NO occupying one S site in an unsupported 1T-phase SnS2 monolayer by rev-vdW-DF2 (remark: a lower bound, as the guest's own compounds aren't counted; not checked against measurements) → E_form (neutral), Sn-rich, N from N2(g) and O from O2(g) -0.10 eV, E_form (neutral), S-rich, N from N2(g) and O from O2(g) 0.46 eV
OH on Se's site in free-standing monolayer WSe2 (2H) under 2% biaxial compression by hybrid DFT (HSE06) (remark: a lower bound, as the guest's own compounds aren't counted; not checked against measurements) → E_form (neutral), W-rich, O from O2(g) and H from H2(g) -1.08 eV, E_form (neutral), Se-rich, O from O2(g) and H from H2(g) -0.13 eV
Ni_Mo–H_ad complex in free-standing monolayer 2H-MoS2 by rev-vdW-DF2 (remark: not checked against measurements) → formation energy when neutral (from fcc Ni, H2 gas and bcc Mo) 4.02 eV